Simulation summary

Task: estimate the optB88-vdW//rev-vdW-DF2 result for the reaction SiH3CH3* → CH3* + SiH3* on Si-terminated Mo3Si(110) whose surface already holds 3.0 CO per nm² (periodic surface cell of 1.35 square nanometres) (remark: the same calculation in rev-vdW-DF2 missed its lab check on clean surfaces' barriers).
Answer: activation energy from the adsorbed reactant 0.95 eV, activation energy of the reverse reaction from the separately adsorbed products 0.81 eV, TS energy vs. gas-phase reactant -0.33 eV and change in transition-state energy from the clean surface, with both energies relative to the gas 0.00 eV